{"formula": "Zn substitutional for Al at the θ-CuAl2 (211) twin boundary", "case": "0.74 nm² per solute atom", "xc": "GGA-PBEsol", "remark": "not checked against measurements", "lowest segregation energy, referenced to a substitutional site in bulk CuAl2 (negative values favour segregation) [eV]": -0.22}